DFT results

With PW6B95-D3(BJ)//ωB97X-D3(BJ), we obtain for the gas-phase abstraction channel Ru(cymene)(tmm) + CH3 → Ru(cyclo[C(CH(CH3)2)CHCHC(CH2)CHCH])(tmm) + CH4 (cymene: p-cymene, tmm: trimethylenemethane) (remark: the same calculation in ωB97M-V missed its lab check on transition metals' reaction enthalpies) a reaction enthalpy at 298 K of -66.5 kJ/mol.
With LAK on r2SCAN geometries, we obtain for an O atom (of a hydroxyl; neighbours Zn at 2.04 Å (which has 4 O), Zn at 2.08 Å (4 O), Zn at 2.15 Å (4 O); H at 0.983 Å; 0.98 Å from the defect) at interstitial H (charge +1; as a hydroxyl; nearest metals Zn at 2.4 Å, Zn at 2.5 Å, Zn at 2.5 Å, Ga at 3.0 Å and Zn at 3.0 Å) in amorphous Ga-Zn oxide (Ga:Zn = 1:1) (remark: such values missed their lab check; a learned potential made the glass) a quadrupole coupling C_Q of ¹⁷O of -5.01 MHz and a field-gradient asymmetry η of 0.48.
With LC-ωPBE-D3(BJ)/SMD//B3LYP-D4, we obtain for the oxidative attack of aqueous H2O2, together with HCl, on the Ge–Si bond of the SiGe model cluster Ge(SiH3)(OH)2-SiH3 (3 further explicit waters, etchant at 1 mol/L, its parts already together, a second alternative to the lowest path found, multistep oxidation) (remark: this method missed its lab check; ωB97M-V's barriers for Ge and SiGe are far above those from measured etch rates) a Gibbs energy barrier at 25 °C (largest rise from the reactants or any minimum reached first) of 105.3 kJ/mol.
Calculations on an O atom (bonded to 1 N at 1.45 Å, 1 Ga at 1.97 Å and 1 In at 2.13 Å; bonded to the added N; 1.6 Å into the amorphous InGaZnO4 from the interface) at an O vacancy with added N (charge +1; 2.2 Å into the amorphous InGaZnO4 from the interface) in a stack of a-SiO2 on a-InGaZnO4 (model 2) with PBEsol ΔSCF on HSE06 geometries (remark: atoms' shifts narrowly missed their lab check; one small model of the interface; includes a wider rearrangement of the stack; atoms move off their sites) yield a core-level O 1s binding-energy shift (relative to the same atom without the defect) of 0.89 eV, an initial-state part of the O 1s shift (relative to the same atom without the defect) of 0.68 eV and a final-state (screening) part of the O 1s shift (relative to the same atom without the defect) of 0.21 eV.
With LAK on r2SCAN geometries, we obtain for an In atom (neighbours O at 2.08, 2.08 and 2.20 Å; nearest metal Zn at 3.04 Å; 4.01 Å from the defect) with the most spin in its sphere at an O vacancy holding one H (charge 0; as H on metal; the missing O was bonded to 2 Ga and 1 Zn; nearest metals Zn at 1.8 Å, Ga at 2.0 Å, Ga at 2.8 Å, Ga at 3.7 Å and Ga at 4.0 Å) in low-density amorphous InGaZnO4 (5.24 g/cm³) (remark: a learned potential made the glass; this form is never the stable one in HSE06) a net s spin on the atom (in its PAW sphere) of 0.207 electrons, a net p spin on the atom (in its PAW sphere) of 0.088 electrons and a net d spin on the atom (in its PAW sphere) of -0.007 electrons.
With rev-vdW-DF2, we obtain for the band of the symmetric C-H stretch of CH3 bonded to N (one mode per cell) at the reacting site after the step NMe2* → NMe* + CH3* (earlier: NMe2 is adsorbed alone) on bare Mo(110) (1.1 nm² cell) (remark: such values missed their lab check in r2SCAN+rVV10; the product may have lower forms) a harmonic wavenumber of 2892 cm-1.
Calculations on fluorine interstitial migration in WSi2 (space group I4/mmm) ((001) in-plane, fastest direction overall, F2 gas at 1 bar, extrapolated from infinite dilution assuming no compound forms) with PBEsol + harmonic transition-state theory on rescaled r2SCAN geometries and vibrations (remark: not checked against measurements) yield a log10 of the permeability in atoms/(m s) (100 °C) of -25.4, a log10 of the permeability in atoms/(m s) (400 °C) of -6.1 and a log10 of the permeability in atoms/(m s) (800 °C) of 3.0.
Calculations on Pd at the Cu(111)/Al-terminated wurtzite AlN(0001) coincidence interface (substituting for Cu 1.3 Å from the interface plane, one solute atom per 0.72 nm², matched at 13:9 surface cells, rotated by 13.9°, AlN strained by -2.2% and -2.2%) with r²SCAN (remark: not checked against measurements; an idealized interface, with no sites tried inside the AlN) yield a segregation energy from a substitutional site in bulk Cu (negative if bound) of -0.26 eV.